DFT results

According to r2SCAN meta-GGA, Li on Ge's site in diamond-cubic Ge (space group Fd-3m) has a Bader charge of the Li atom (defect charge -2) of 0.82 e and a Bader charge of the Li atom (defect charge -3) of 0.81 e.